Simulation summary

r²SCAN on HSE06 geometries run on rutile TiO2, Tc incorporated on the Ti sublattice, charge +1, spin 1, about C2 symmetry, nucleus: Ti with 6 O at 1.88 to 2.03 Å, 3.01 Å from the atom with the most spin, mean of 2 alike (remark: not checked against measurements) finished: ⁴⁷Ti QCC = -17.5 MHz